Calculated properties

According to HSE06, CdZn₂S₂Te (Imm2) has a calculated widest gap near the Fermi level of 1.541 eV and a calculated gap between filled and empty levels of 1.541 eV. According to LAK, Cd_Hf in delta-hafnium(III) nitride (doped with 6.25% cadmium) has a density of states within about 0.4 eV of the Fermi level of 0.273 states/eV per atom. According to BLYP, Ba₂MgAsSb (Cmc2₁) has a hole mass (harmonic mean over directions) of 0.324 m_e. According to HSE12s, a thin film exposing the (001) face of ordered Cd₀.₅Hg₀.₅Te (~12 Å thick, indexed on the ordered crystal's axes) has a calculated band gap of 1.50 eV. At the r2SCAN+rVV10 level, TaPt(110) surface (Pmma) (9.5 Å thick film) shows a density of states within about 0.2 eV of the Fermi level of 0.899 states/eV per atom. According to r2SCAN, Hf_Nb in MgNb₂Ir₂ (P4/mbm) (1 in every 12 substituted) has a lattice constant a of 7.610 Å, a lattice constant c of 3.001 Å, a mean distance from the doped site to its 12 nearest neighbours of 2.943 Å and a change in volume per atom of 0.435 %. At the PBEsol level, LaRuGe₃(100) surface (I4mm) (8.8 Å thick film) shows a work function of 4.12 eV. At the r2SCAN level, NaScTi2O6 (R3) shows a volume of 10.9 Å³/atom.